r²SCAN predicts that Rb3Y3NpO8 (R-3m) has a magnetic polarization J of 0.13 T.

r²SCAN predicts that Ag3CdF7 (Cm) has a magnetic polarization J of 0.15 T and a spin polarization P at the Fermi energy of -100 %.

r2SCAN+rVV10 gives K3LiU3S8 (R-3m) a magnetic polarization J of 0.17 T.

r²SCAN predicts that Ca8Rh (Fm-3m) has a magnetic polarization J of 0.039 T and a spin polarization P at the Fermi energy of 16 %.

r2SCAN+U predicts that AgNiTc2O8 (C2/m) has a magnetic polarization J of 0.067 T and a spin polarization P at the Fermi energy of -100 %.

r2SCAN+U predicts that KCeP4O12 (P21) has a magnetic polarization J of 0.046 T.

r²SCAN predicts that ZrTa3Fe8 (R3m) has a magnetic polarization J of 1.13 T and a spin polarization P at the Fermi energy of 34 %.

r²SCAN gives K2PuAs2O6 (C2/m) a magnetic polarization J of 0.22 T.

r²SCAN predicts that Ba3LaRh2O9 (P-3m1) has a magnetic polarization J of 0.16 T and a spin polarization P at the Fermi energy of -100 %.

r2SCAN+rVV10 gives Cs3La2PuSe6 (C2/m) a magnetic polarization J of 0.14 T.

r2SCAN+U predicts that FeCr2TiO6 (P1) has a magnetic polarization J of 0.23 T.

r2SCAN+rVV10 gives CsPu2Br5 (Immm) a magnetic polarization J of 0.52 T.

r²SCAN predicts that BaPuO4 (Pbcm) has a magnetic polarization J of 0.25 T.

r2SCAN+rVV10 gives KNp2S4 (P2/m) a magnetic polarization J of 0.39 T and a spin polarization P at the Fermi energy of 100 %.

r²SCAN gives Rb2Zn3BeF12 (R-3m) a magnetic polarization J of 0.095 T and a spin polarization P at the Fermi energy of -100 %.

r2SCAN+U predicts that Ag3Co2Cl8 (C2/m) has a magnetic polarization J of 0.19 T and a spin polarization P at the Fermi energy of 67 %.